wurtzite GaN (P63mc), Mn on Ga's site next to a vacancy of Ga, net spin 3 μB at charge -2 and 4 μB at charge -3 by DD-r2SCAN (remark: from an extrapolated curve; such barriers missed their lab check, and real ones can be far lower) => classical barrier for hole capture at charge state -3 (configuration-coordinate diagram) 1.81 eV
4H-CSi, iridium at an interstitial site (Ir_i), spin state with total moment 0 μB for defect charge +3 and 1 μB for defect charge +2 by HSE (remark: one charge is never the lowest (negative U); the carrier changes its orbital on the way; from an extrapolated curve; such barriers missed their lab check, and real ones can be far lower) => classical thermal barrier for electron capture from the 1D configuration-coordinate model, starting charge state +3 1.90 eV
indium gallium zinc oxide (InGaZnO4) (P2/m), oxygen vacancy next to a gallium vacancy (VO–VGa), ordered-cation model, O site with local environment Ga×2, Zn×2, mean 1.99 Å, N↑ − N↓ equivalent to 1 μB at q = 0 and 0 μB at q = -1 by r²SCAN (remark: such barriers missed their lab check, and real ones can be far lower) => classical thermal barrier for electron capture from the 1D configuration-coordinate model, starting charge state 0 0.35 eV, ΔEb for e⁻ capture (Marcus), initial charge state 0 0.39 eV, non-radiative hole-capture barrier by Marcus theory, starting from charge state -1 0.00 eV
diamond-cubic Ge (Fd-3m), C on Ge's site next to a vacancy of Ge, net spin 2 μB at charge -2 and 1 μB at charge -3 by HISS (remark: the spin is unsure; from an extrapolated curve; such barriers missed their lab check, and real ones can be far lower) => classical thermal barrier for electron capture from the 1D configuration-coordinate model, starting charge state -2 0.01 eV
hafnium oxide (HfO2) (Pca2_1), hydrogen at an interstitial site (H_i), spin state with total moment 0 μB for defect charge +1 and 1 μB for defect charge 0 by r²SCAN (remark: one charge is never the lowest (negative U); from an extrapolated curve; such barriers missed their lab check, and real ones can be far lower) => classical thermal barrier for electron capture from the 1D configuration-coordinate model, starting charge state +1 0.19 eV, ΔEb for e⁻ capture (Marcus), initial charge state +1 0.22 eV, classical barrier for hole capture at charge state 0 (configuration-coordinate diagram) 1.11 eV, non-radiative hole-capture barrier by Marcus theory, starting from charge state 0 1.67 eV
beta-Ga2O3 (C2/m), Te on O's site, on the O site with 3 Ga neighbours at a mean 1.91 Å, net spin 0 μB at charge +2 and 1 μB at charge +1 by HSE (remark: a lower electronic state was found; one charge is never the lowest (negative U); one vibration describes it poorly; the host also self-traps holes; such barriers missed their lab check, and real ones can be far lower) => classical barrier for hole capture at charge state +1 (configuration-coordinate diagram) 0.16 eV, non-radiative hole-capture barrier by Marcus theory, starting from charge state +1 0.04 eV
monoclinic O2Zr, rhenium substitutional on zirconium (ReZr), spin state with total moment 1 μB for defect charge +2 and 2 μB for defect charge +1 by HISS (remark: the host also self-traps holes; from an extrapolated curve; such barriers missed their lab check, and real ones can be far lower) => classical barrier for hole capture at charge state +1 (configuration-coordinate diagram) 0.43 eV
HfZrO4 (Pc), vacancy of Zr, net spin 1 μB at charge -3 and 0 μB at charge -4, in a metastable form at charge -4 by HISS (remark: one charge is never the lowest (negative U); the host also self-traps holes; from an extrapolated curve; such barriers missed their lab check, and real ones can be far lower) => classical barrier for hole capture at charge state -4 (configuration-coordinate diagram) 0.10 eV
beta-N4Si3, rhodium substitutional on silicon (RhSi), net magnetization 3 μB (q = -2), 2 μB (q = -3), metastable geometry for q = -3 by HSE (remark: one charge is never the lowest (negative U); from an extrapolated curve; such barriers missed their lab check, and real ones can be far lower) => classical thermal barrier for electron capture from the 1D configuration-coordinate model, starting charge state -2 0.02 eV
alpha-Al2O3, hydrogen at an interstitial site (H_i), spin state with total moment 1 μB for defect charge 0 and 0 μB for defect charge -1 by HISS (remark: one charge is never the lowest (negative U); from an extrapolated curve; such barriers missed their lab check, and real ones can be far lower) => classical barrier for hole capture at charge state -1 (configuration-coordinate diagram) 0.98 eV
indium phosphide (InP), gallium substitutional on phosphorus (GaP), spin state with total moment 1 μB for defect charge -1 and 0 μB for defect charge -2 by DD-r2SCAN (remark: from an extrapolated curve; such barriers missed their lab check, and real ones can be far lower) => classical barrier for hole capture at charge state -2 (configuration-coordinate diagram) 1.31 eV
low quartz (O2Si), phosphorus substitutional on oxygen (PO), net magnetization 1 μB (q = +4), 0 μB (q = +3), metastable geometry for q = +4 by DD-r2SCAN (remark: it has rearranged away from the named sites; one charge is never the lowest (negative U); an unsure charge correction; one vibration describes it poorly; such barriers missed their lab check, and real ones can be far lower) => classical barrier for hole capture at charge state +3 (configuration-coordinate diagram) 0.01 eV, non-radiative hole-capture barrier by Marcus theory, starting from charge state +3 0.01 eV
Si, copper at an interstitial site next to carbon at a substitutional site (Cu_i–C_Si), net magnetization 1 μB (q = 0), 0 μB (q = -1), metastable geometry for q = 0 by r²SCAN (remark: one charge is never the lowest (negative U); the pair isn't bound at some charges; one vibration describes it poorly; from an extrapolated curve; such barriers missed their lab check, and real ones can be far lower) => classical barrier for hole capture at charge state -1 (configuration-coordinate diagram) 0.15 eV